Al2Pt2Co (space group Imm2, No. 44), (010) surface, 7.4 Å film by PET-OMat-S (machine-learned potential) => E_surf 1.7 J m⁻²
Y2Si3N4O3 melilite, (100) surface, 11.4 Å film by MACE-MPA-0 (machine-learned potential) => E_surf 2.2 J m⁻²